First-principles data

surface decomposition of AlHF₂* to AlF₂* + H* on the Al termination of Al₃Ti(110) by RPBE//rev-vdW-DF2 => activation barrier relative to the adsorbed reactant 0.35 eV, E_TS relative to the gas-phase reactant -0.98 eV
clean Ir(111), reaction N2H4 → NH2* + NH2* (dissociative adsorption), 1.02 nm² cell by RPBE//r2SCAN+rVV10 (remark: not checked against measurements) => E_ads of the unreacted molecule (negative = bound) -0.62 eV, reaction energy with the separated reactants as the zero of energy, to the product -0.81 eV, product energy referenced to the separated reactants, at the energetically preferred site found -1.41 eV
gaseous Al(NH2)3, name: triamidoaluminium by ωB97M-V//ωB97X-D3(BJ) (remark: not checked against measurements) => adiabatic ionization energy 8.99 eV
breakdown of CHCHCC already adsorbed on copper (111) into CHCC* and CH* by rev-vdW-DF2 (remark: not checked against measurements) => surface reaction energy ΔE, each adsorbate in its own cell 1.60 eV
a free-standing (010) film of 8 cation layers cut from polar orthorhombic (Pca21) Hf0.5Zr0.5O2, polar axis c, Hf and Zr in alternate planes, with 2 H2O taken up on each face per 27 Å² cell by r2SCAN+rVV10 (remark: not checked against measurements; sensitive to the arrangement of H) => vacuum-level difference ΔE_vac between the two sides (absolute value) 0.00 eV, ΔIP vs. bare film (bulk VBM reference, mean of both surfaces) -0.69 eV
amorphous SiBCN with 8 at.% H (Si₂₈B₂₄N₅₄C₈H₁₀ model), reaction Si-N + HF → Si-F + H-N of one molecule with one Si-N bond, at one 1.78 Å bond picked as typical, with the attacked Si bonded to 4 N, and the leaving N to 3 Si at angles of 111° and 122° to the bond, before the molecule comes by r2SCAN+rVV10 (remark: the glass is a bond-switching model) => q_Bader(attacked Si) 3.08 e, partial charge (Bader) on the leaving N -2.32 e
O₃ adsorbate on a clean InP(110) substrate, coverage 0.68 per nm², reacted: split into 3 × O (on In and P), 2 O-O bonds opened by ωB97M-V//r2SCAN+rVV10 (remark: the same calculation in r2SCAN+rVV10 missed its lab check; other products may be lower) => adsorption energy with surface reaction, referenced to the gas-phase molecule (exothermic negative) -10.48 eV
hydroxylated alpha-Al₂O₃ (0001) surface with 15.3 bridging OH groups per square nanometre, reaction O-H* + O-Hf(NEtMe)3* → (O)2Hf(NEtMe)2* + HNEtMe (later ligand exchange; following O-H* + Hf(NEtMe)4 → O-Hf(NEtMe)3* + HNEtMe; the grafted Hf is bonded to one O and two OH of the surface), 1.37 nm² cell by RPBE//r2SCAN+rVV10 (remark: not checked against measurements) => E_rxn to fully separated products -0.64 eV, overall reaction energy to separated products, best site found -1.06 eV, reaction energy to the adsorbed products, before desorption -0.22 eV, energy of desorption of the gaseous product -0.42 eV
clean Si(001)-(2×1), reaction SiH2Br2(g) → SiH2Br* + Br* (dissociative adsorption; the two halves go to the two atoms of one dimer) at whichever two nearby dimer atoms give the lowest path (bare Si and bare Si), 2.36 nm² cell by RPBE//r2SCAN+rVV10 (remark: not checked against measurements) => E_ads of the unreacted molecule (negative = bound) 0.01 eV, reaction energy with the separated reactants as the zero of energy, to the product -1.63 eV
Ti in place of one Si atom in the top plane of the Ru/Si-terminated CsCl-type RuSi(110) surface by rev-vdW-DF2 (remark: this method missed its lab check on pure metals) => substitutional energy of Ti at the Si site (μ_Ti and μ_Si from the pure solids) -0.43 eV, segregation energy E_seg with respect to the same type of site at a depth of 4.2 Å (negative if this site is favoured) 0.56 eV
BuPO3H2 adsorbed on amorphous HfO2 with 6.7 OH per nm², coverage 0.42 per nm², intact by r2SCAN+rVV10 (remark: one small patch, and a learned potential made the glass; at best metastable, as a reacted form is lower in r2SCAN+rVV10) => deformation energy of the surface 0.84 eV, ΔE_def of the adsorbate 0.57 eV, interaction energy of adsorbate and substrate frozen in their adsorbed geometries -3.46 eV, nonlocal dispersion component of E_ads -0.44 eV
β-silicon nitride, defect pair of a Ti atom occupying a Si lattice site and a N monovacancy, charge 0, spin 1/2, on the N site with 3 Si at a mean 1.73 Å, about Cs symmetry, nucleus: N with 3 Si at 1.76 to 1.77 Å and 1 Ti at 2.75 Å, 2.75 Å from the atom with the most spin by hybrid DFT (HSE06) => site-projected net spin of p character (PAW sphere) 0.026 electrons